Calculated properties

r2SCAN predicts that an O atom (bonded to 4 In; 3.87 Å from the defect) at an O vacancy holding one H (charge +1; as H on metal; the missing O was bonded to 2 In and 2 Zn; nearest metals Zn at 1.9 Å, In at 2.2 Å, In at 2.3 Å, Zn at 2.7 Å and In at 3.8 Å) in a-InZnO (In:Zn = 5:1) (remark: not checked against measurements; a learned potential made the glass; without the cell's charged background, about 0.2 eV higher per unit of positive charge; with the core hole its sign may differ) has an initial-state O 1s binding energy relative to the average for oxygen in the defect-free film of 0.15 eV and an O 1s BE shift (initial state only, same atom, defective minus pristine) of 0.08 eV.

LDA predicts that a CuInP2S6-type monolayer of AgInP2Se6 (in a form with no polar shift, on its own relaxed lattice) (remark: not checked against measurements) has an energy measured from the polar state of 1.8 meV per 10-atom cell.

DD-PBE0 gives interstitial Cl in a-InGaZnO₄ at a reduced density of 5.24 g/cm³ (at a site where it rests at charge -1 as a chloride ion, with Cl bonded to In at 2.60 Å, Fermi level at the conduction band minimum, against ½Cl2) (remark: a learned potential made the glass; not checked against measurements; one site in one model) a defect formation energy E^f[X^q] for q = -1 of -1.76 eV.

LDA gives polar orthorhombic (Pca21) Hf0.5Zr0.5O2 with Sr on 6.25% of the cation sites and compensating vacancies on 3.12% of the O sites (clamped to the polar phase's (111) plane at +2% biaxial strain, in its own lowest orientation, one quasi-random Hf15Zr15Sr2O62 cell) (remark: not checked against measurements; the best-oriented polar phase is strongly distorted) a relative energy with respect to the ferroelectric Pca2_1 film of -7.4 meV per formula unit.

LC-ωPBE-D3(BJ)/SMD//B3LYP-D4 gives the aqueous cleavage of the Si-O bond of Si(OH)-O at a corner of the cube Si8O12, whose other corners bear H (a cluster model of SiO2) by F⁻ (3 additional explicit water molecules, 1 M etchant, associative mechanism) (remark: this method missed its lab check) a Gibbs energy of activation at 25 °C taken as the largest increase from the reactants or any preceding minimum of 73.2 kJ/mol and a log10 of the per-bond transition state theory rate in s⁻¹ at 25 °C in 1 M etchant of 0.0.

RPBE//rev-vdW-DF2 predicts that Ru(EtCp)2 adsorbed on Al-terminated RuAl(100) precovered with 6.2 CH3 per nm² (periodic surface cell of 1.61 square nanometres) (remark: the same calculation in rev-vdW-DF2 missed its lab check on clean surfaces) has an adsorption energy E_ads (negative = bound) of 1.28 eV.

HSE06 gives the complex formed by a germanium atom occupying a silicon lattice site and a nitrogen vacancy (GeSi–VN) in beta-trisilicon tetranitride (most stable geometry for each charge state) (remark: the supercell may bias an open shell's anisotropy; a charge isn't stable at this strain; not checked against measurements) a formation energy at +2% (001) biaxial strain relative to the unstrained crystal, q = 0 of -136 meV.

r²SCAN with a full core hole predicts that an O atom (of a hydroxyl; neighbours In at 2.09 Å (which has 5 O), In at 2.28 Å (6 O); H at 0.977 Å; 0.98 Å from the defect) at interstitial H (charge +1; as a hydroxyl; nearest metals In at 2.4 Å, In at 2.6 Å, Ga at 2.7 Å, In at 3.1 Å and In at 3.3 Å) in amorphous In-Ga-Zn-O (In:Ga:Zn = 2:2:1) (remark: such values missed their lab check; a learned potential made the glass; includes a lasting rearrangement of the glass) has an E_onset(with defect) − E_onset(without defect) for the same atom's O K-edge absorption of 1.47 eV and a shift in the center of gravity of the O K-edge absorption relative to the same atom without the defect of 1.05 eV.

LAK with a full core hole on r²SCAN geometries gives an O atom (neighbours Ga at 1.89 Å (which has 4 O), Ga at 1.90 Å (4 O), Ga at 1.99 Å (4 O), Zn at 2.48 Å (4 O); 2.62 Å from the defect) at an O vacancy (charge +2; the missing O was bonded to 1 Ga and 3 Zn; nearest metals Ga at 2.2 Å, Zn at 2.7 Å, Zn at 2.8 Å, Zn at 2.8 Å and Zn at 3.1 Å) in a-GaZnO (Ga:Zn = 1:1) (broadened by 1 eV, energy scale aligned to the experimental peak of ZnO) (remark: not checked against measurements; a learned potential made the glass; includes a lasting rearrangement of the glass) a X-ray absorption cross section at the single peak of the oxygen K edge of 1.61 Mb.

transition-state theory with Eckart tunneling on ωB97M-V//ωB97X-D3(BJ) predicts that the gas-phase oxygen transfer Ir(acac)(cod) + N2O → IrO(acac)(cod) + N2 (acac: acetylacetonate, cod: 1,5-cyclooctadiene) (remark: this method missed its lab check on rates; needs a change of spin, so may be far slower; strong spin-orbit coupling is left out; a far lower saddle may exist) has a log_10(reactive collisions/total collisions) at 100 °C for the triplet path in the high-P limit of -24.7, a log_10(reactive collisions/total collisions) at 200 °C for the triplet path in the high-P limit of -20.2, a log_10(reactive collisions/total collisions) at 300 °C for the triplet path in the high-P limit of -17.3 and a log_10(reactive collisions/total collisions) at 400 °C for the triplet path in the high-P limit of -15.2.

PBEsol on r²SCAN geometries predicts that Y migration by the vacancy mechanism in TiSi2 [Cmcm] (on Ti's site, paired with a vacancy of Ti, axes a < c < b, rich limits set by the pure elements or spontaneous vacancies, ignoring other compounds) (remark: the same calculation in r2SCAN missed its lab check; an upper bound; diffusion in real samples may be far faster) has an activation energy for diffusion including vacancy formation in the titanium-rich limit of 8.69 eV and an activation energy for diffusion including vacancy formation in the silicon-rich limit of 6.67 eV.

rev-vdW-DF2 predicts that an ordered monolayer of the sulfonic acid C10H5F17O3S (R-SO3H → RSO3* + ½ H2, R = 1H,1H,2H,2H-perfluorodecyl) on (0001) face of bare ruthenium (2.65 molecules/nm², 1 per cell) (remark: not checked against measurements) has a monolayer formation energy per molecule from the uncoated substrate and the vapor (negative values favorable) of -2.42 eV, a ΔE_rxn per unit area (vs uncoated surface + gas, negative if exothermic) of -6.4 eV/nm² and a work function Φ of the uncoated substrate of 5.35 eV.